{"formula": "Pb₂BiSbS₆", "sg": "C2/m", "xc": "r2SCAN", "near-Fermi-level density of states (DOS, window half-width ≈ 0.4 eV) [states/eV per atom]": 0.215}
{"formula": "LaFe4P12", "sg": "Im-3", "case": "neutral P vacancy, 34-atom cell", "xc": "PBE", "near-Fermi-level density of states (DOS, window half-width ≈ 0.4 eV) [states/eV per atom]": 0.230}